DFT results

| formula | space group | case | theory | remark | result |
|---|---|---|---|---|---|
| Pb2CSn | Ama2, #40 | - | r2SCAN | - | volume 26.2 Å^3/atom |
| NiAgAl2 | Fm-3m | - | PET-OMat-S (machine-learned potential) | - | volume 14.1 Å^3/atom |
| Ni3FePt4 | P4/mmm | - | PET-OMat-S (machine-learned potential) | - | modulus of rigidity (Hill average) 84.37 GPa; Young's modulus (Voigt–Reuss–Hill average) 218.9 GPa; elastic stiffness coefficient c11 320.1 GPa; elastic stiffness coefficient c12 91.59 GPa; elastic stiffness coefficient c13 139.9 GPa; elastic stiffness coefficient c33 239.1 GPa |
| CrFeIr2 | Pmmm, #47 | +2% biaxial strain parallel to (001) | r2SCAN | - | net magnetization 1.48 μB/atom |
| PbZn4S5 | I4/mmm, #139 | - | r2SCAN | - | volume 18.6 Å^3/atom |
| Ba2CoPtN | P4/mmm | at 6 GPa | PBEsol | - | mean density of states in a window of roughly ±0.4 eV centred on E_F 0.425 states/eV per atom; largest atomic spin magnetic moment 0.685 Bohr magnetons |
| rock-salt SnSe | Fm-3m | +2.25% biaxial strain in the (111) plane, other dimensions held | rMS-RPBEl | - | energy difference ΔE with respect to the unstrained lattice 9.379 meV atom⁻¹; average in-plane normal stress (+ tensile, − compressive) 2.339 GPa |
| Hf2Sn2S5Se3 | P3m1, #156 | - | rev-vdW-DF2 | - | volume 23.8 Å^3/atom |
| Mg2Zn3S4Se | I-4m2, #119 | - | PET-OMat-S (machine-learned potential) | without LO-TO splitting | ω_max(Γ) 386 cm-1 |
| Ta2MoAl7Co | Cm, #8 | - | HSE06 | - | calculated electronic band gap 0.00 eV |
| Sn3Pb5O8 | I4mm, #107 | - | HSE06 | - | calculated electronic band gap 1.48 eV |
| C14H12Cl6Si2 | P-1, #2 | P = 1.5 GPa | LDA | - | electron effective mass m* 1.62 m0 |
| Hg3Zn2Se2Te3 | Imm2, #44 | - | r2SCAN | - | E_f -0.39 eV/atom |
| MnTeS2 | R-3m, #166 | -1% biaxial strain parallel to (0001) | PBEsol | - | volume 18.8 Å^3/atom |
| Zn3SeTe2 | C222 | -0.75% biaxial strain in the (001) plane | HSE06 | - | volume 24.1 Å^3/atom |
| alpha-GeSe | Pnma | -1.5% uniaxial strain along [010] | LDA | - | direction-averaged hole mass m_h (harmonic mean) 1.042 m0 |